[PET-MAD-S 1.6 (machine-learned potential)] MgCdZn2S4 (space group Pm), (001) plane strained biaxially by -1.5%: cell volume per atom = 21.3 Å³/atom
[r2SCAN meta-GGA] TiHf2NbC4 (space group C2/m), (100) plane strained biaxially by -0.8%: cell volume per atom = 11.4 Å³/atom